Task: estimate the PET-OMat-S (machine-learned potential) result for the (010) YPb$_{2}$VO$_{6}$ surface (space group Amm2, no. 38) (d$_{slab}$ = 6.2 Å).
Answer: surface energy 0.48 J/m²

Q: What does GGA-PBEsol give for Pt3NiSi4 (space group Cmc21)?
A: The lattice constant a is 7.052 Å, the lattice constant b is 11.74 Å, the lattice constant c is 5.478 Å, the density is 11.07 g/cm³, the mean distance to the nearest neighbour is 2.365 Å and the mean distance from Ni to its 10 nearest neighbours is 2.585 Å.

Q: What does r²SCAN give for the (010) WSiGe surface (space group Pmmn, no. 59) (d$_{slab}$ = 16.0 Å)?
A: The work function is 4.58 eV.

Q: What does HSE give for a 2D slab of Bi$_{2}$Te$_{3}$ (space group R$\bar{3}$m, no. 166) (number of layers: 3)?
A: The ionization energy is 5.14 eV.
Experimentally, Bi2Te3 (R-3m) has an ionisation energy of 5.3 eV (photoemission threshold).

Q: What does MACE-MPA-0 (machine-learned potential) give for the (110) FeCoB surface (space group Fmmm, no. 69) (d$_{slab}$ = 3.6 Å)?
A: The surface energy is 2.62 J/m².

Q: What does r²SCAN give for ordered Co$_{3}$NiSi$_{1.5}$Ge$_{0.5}$ (space group Pm, no. 6)?
A: The density of states within about 0.4 eV of the Fermi level is 0.545 states/eV per atom, the spin polarisation near the Fermi level is -28.82 %, the largest spin moment on one atom is 1.196 μB and the energy of mixing from Co3NiGe2 and Co3NiSi2 in the Pm structure is 7.632 meV/atom.

Task: estimate the GGA-PBEsol result for the (010) ordered Hf$_{0.5}$Ti$_{0.5}$O$_{2}$ surface (space group Pc, no. 7) (d$_{slab}$ = 15.8 Å).
Answer: electron affinity 4.81 eV

Task: estimate the GGA-PBEsol result for the (110) TiGeSi surface (space group C2/c, no. 15) (d$_{slab}$ = 7.6 Å).
Answer: work function 3.45 eV